With DFT (PBEsol), we obtain for neutral V_C in CNTi3Zn (space group P-3m1) (48-atom cell, from the pure elements) a defect formation energy of 2.4 eV.
With HSE06 hybrid DFT, we obtain for a neutral H interstitial in BaMg4In8 (space group C2/m) (26-atom cell, from the pure elements) (remark: doubtful: it includes the strain energy of another functional's geometry) a defect formation energy of 0.3 eV.
Calculations on a neutral Nb-on-Hf antisite (site 5 of 5) in TiHf5NbC7 (space group Cm) (42-atom cell, from the pure elements) with HSE06 hybrid DFT (remark: doubtful: it includes the strain energy of another functional's geometry) yield a defect formation energy of 0.4 eV.
Calculations on neutral B_i in Pd7Rh (space group Fm-3m) (32-atom cell, Rh-rich) with r2SCAN meta-GGA yield a defect formation energy of -1.1 eV.
With DFT (PBEsol), we obtain for neutral V_Y (20-fold site) in Al2CuY (space group C2/m) (36-atom cell, from the pure elements) a defect formation energy of 3.9 eV.
Calculations on neutral V_K (site 1 of 2) in alpha-Br4K2Zn (28-atom cell, from the pure elements) with TM (remark: doubtful: it includes the strain energy of another functional's geometry) yield a defect formation energy of 4.8 eV.
Calculations on neutral P_Mo in MoP2V (space group P-3m1) (36-atom cell, from the pure elements) with r2SCAN meta-GGA yield a defect formation energy of 3.8 eV.
Calculations on a neutral As-on-P antisite (site 2 of 6) in In2Ga2P3As (space group Pm) (32-atom cell, from the pure elements) with HSE06 hybrid DFT yield a defect formation energy of 0.0 eV.
With HSE06 hybrid DFT, we obtain for neutral Ta_Sn in SnTa2V3 (space group P6_3/mmc) (36-atom cell, from the pure elements) (remark: doubtful: it includes the strain energy of another functional's geometry) a defect formation energy of -0.5 eV.
With rMS-RPBEl, we obtain for neutral Ni_Sc in InIrNiSc (space group F-43m) (32-atom cell, from the pure elements) (remark: doubtful: it includes the strain energy of another functional's geometry) a defect formation energy of 2.2 eV.
Calculations on a neutral Pb vacancy in Y5NiPb3 (space group P63/mcm) (36-atom cell, from the pure elements) with DFT (PBEsol) yield a defect formation energy of 2.8 eV.
With DFT-LDA, we obtain for a neutral Sn vacancy (next to 4 Si) in SnGe2Si4 (space group Imm2) (28-atom cell, from the pure elements) (remark: doubtful: a label or description may not fit the structure that was computed) a defect formation energy of 2.0 eV.